Calculated properties

Calculations on Li4In3Ga (space group P4/mmm) with optB86b-vdW yield a theoretical band-gap energy of 0.0 eV.
Calculations on InAlPAs (space group R3m) (at 1 GPa) with DFT-PBEsol yield a theoretical band-gap energy of 1.2 eV.
Calculations on Sn$_6$STe$_5$ (space group P-3m1, #164) (P = 1 GPa) with LC-ωPBE yield a theoretical band-gap energy of 3.6 eV.
With DFT-PBEsol, we obtain for LuAlTa$_2$O$_8$ (space group Imm2, #44) (fixed ScAlTa$_2$O$_8$ cell) a theoretical band-gap energy of 2.8 eV.
With HSE12, we obtain for HfMoNiSi$_2$ (space group I-4m2, #119) (fixed HfCoNiSi$_2$ cell) a theoretical band-gap energy of 0.0 eV.
Calculations on SrMgCu$_2$Si$_2$ (space group P-3m1, #164) with HSEsol yield a theoretical band-gap energy of 0.0 eV.
Calculations on LaCuTe (space group P-6m2, #187) (fixed LaPdTe cell) with HSE12 yield a theoretical band-gap energy of 0.0 eV.
Calculations on RbLaO$_2$ (space group R-3m, #166) with r2SCAN+D3(BJ) yield a theoretical band-gap energy of 3.9 eV.
With DFT-HSE06, we obtain for CdInPSe (space group R3m, #160) a theoretical band-gap energy of 1.3 eV.
With DFT (LDA), we obtain for TiMoGe2Si2 (space group Amm2) (-1% uniaxial strain along [001]) a theoretical band-gap energy of 0.0 eV.
With r2SCAN+D3(BJ), we obtain for Cd3ZnSe4 (space group R3m) a theoretical band-gap energy of 1.1 eV.
Calculations on Li3CrMo2O6 (space group C2/m) with vdW-DF-C09 (remark: not the ground state) yield a theoretical band-gap energy of 0.0 eV.
With HSE12, we obtain for Mg2BC2 (space group I4/mmm) a theoretical band-gap energy of 0.0 eV.
With HISS, we obtain for ilmenite-type ZnTiO3 (space group R-3) a theoretical band-gap energy of 5.5 eV. When ZnTiO3 (R-3) is measured, the band gap is 3.06 eV.
Calculations on KInCl2 (space group R-3m) with DFT-HSE06 yield a theoretical band-gap energy of 2.1 eV.
Calculations on MgZnSe2 (space group P-4m2) (at 4 GPa) with DFT-HSE06 yield a theoretical band-gap energy of 3.2 eV.